{"compound": "Li2S(111)/SrCaSn(100) interface", "method": "r2SCAN+rVV10 with HSE06 band edges", "valence-band edge of the film above that of the substrate [eV]": -3.24, "conduction-band edge of the film above that of the substrate [eV]": 0.466}
{"compound": "Fm-3m BaF2(111) on R-3m CdCl2(0001), fit 2", "method": "r2SCAN+rVV10 with HSE06 band edges", "valence-band edge of the film above that of the substrate [eV]": 0.0474, "conduction-band edge of the film above that of the substrate [eV]": 4.02}
{"compound": "Fm-3m RbI(100) on P63/mmc MoS2(0001)", "method": "r2SCAN+rVV10 with HSE06 band edges", "valence-band edge of the film above that of the substrate [eV]": -0.299, "conduction-band edge of the film above that of the substrate [eV]": 2.86}
{"compound": "La2O2S(0001)/LaOBr(001) interface", "method": "r2SCAN+rVV10 with HSE06 band edges", "valence-band edge of the film above that of the substrate [eV]": 2.17, "conduction-band edge of the film above that of the substrate [eV]": 1.23}
{"compound": "Fm-3m CaTe(100) on Pnma GeSe(100)", "method": "r2SCAN+rVV10 with HSE06 band edges", "valence-band edge of the film above that of the substrate [eV]": -0.248, "conduction-band edge of the film above that of the substrate [eV]": 0.444}
{"compound": "BaTe(100)/YN(100) interface", "method": "r2SCAN+rVV10 with HSE06 band edges", "valence-band edge of the film above that of the substrate [eV]": -0.526, "conduction-band edge of the film above that of the substrate [eV]": 0.453}
{"compound": "I-42d ZnGeP2(110) on Pna21 CdP2(110), fit 3", "method": "r2SCAN+rVV10 with HSE06 band edges", "valence-band edge of the film above that of the substrate [eV]": 0.569, "conduction-band edge of the film above that of the substrate [eV]": 0.319}
{"compound": "Fm-3m BaSe(100) on Imm2 SrSi6N8(100)", "method": "r2SCAN+rVV10 with HSE06 band edges", "valence-band edge of the film above that of the substrate [eV]": 0.737, "conduction-band edge of the film above that of the substrate [eV]": -1.04}